First-principles data

According to rev-vdW-DF2//r2SCAN+rVV10, acetic acid adsorbed on bare α-quartz SiO2(0001), closed by siloxane bridges (coverage 0.70 per nm², intact) (remark: not checked against measurements) has an adsorption energy (negative if bound) of -0.30 eV.
At the r2SCAN+rVV10//rev-vdW-DF2 level, (CH₃)₃CNH₂ on F-precovered Ir(111) (11.6 F/nm²) (1.03 nm² cell) (remark: the same calculation in rev-vdW-DF2 missed its lab check on clean surfaces) shows an adsorption energy (negative if bound) of -4.00 eV and a change in adsorption energy from the clean surface (positive if weaker) of -2.17 eV.